When orthorhombic WHfO4(100) surface (#31) (film 4.6 angstroms in thickness) is calculated with DFT-r2SCAN, the ionization potential is 2.61 eV. When rutile germanium(IV) oxide(100) surface (film 4.5 angstroms in thickness) is calculated with DFT-r2SCAN (remark: doubtful: it includes the strain energy of another functional's geometry), the surface formation energy is 1.19 J/m^2. We ran PET-MAD-S 1.6 (machine-learned potential) on orthorhombic InAl3P2Sb2 (#25) and found that its V/N is 25.9 Å³ per atom. When rhombohedral PbGeCSi (#160) is calculated with PET-OMat-S (machine-learned potential), the lowest zone-center optical phonon frequency (negative if imaginary) is 69.88 cm⁻¹. We ran PET-MAD-S 1.6 (machine-learned potential) on a neutral interstitial F atom (F_i) in rhombohedral Sn3Ge5 (#160) (32-atom host supercell, Ge-rich regime) and found that its E_form is -2.19 eV. When an ultrathin sheet of monoclinic Nb2W2MoS10 (#8) (2-layer-thick film) is calculated with r2SCAN+D3(BJ), the cleavage energy Ecl is 0.50 J/m^2. We ran DFT-PBEsol on monoclinic PtCu2 (#11) and found that its V/N is 12.8 Å³ per atom. When monoclinic InGaPAs (#8) is calculated with HSE06@PBE, the theoretical minimum direct band gap is 0.845 eV. When Cl substituting for Se in rock-salt PbSe (Fm-3m) (1 in 16) is calculated with DFT-r2SCAN, the unit-cell edge length a is 6.185 Å, the average distance from the dopant site to its 6 nearest neighbors is 3.185 Å and the relative change in volume per atom is 0.312 %. When a neutral B vacancy (site 2 of 2) in BN (P-6m2) (36-atom cell) is calculated with B3LYP (remark: doubtful), the net μ_spin per cell is 0.497 μB and the highest spin magnetic moment among all atomic sites is 0.056 μB. When orthorhombic osmium (Os) (#63) is calculated with WC, the near-Fermi-level density of states (DOS, window half-width ≈ 0.4 eV) is 0.620 states/eV per atom. When hexagonal La2Sn(10-10) surface (#194) (film 4.9 angstroms in thickness) is calculated with DFT-PBE, the vacuum work function is 3.11 eV.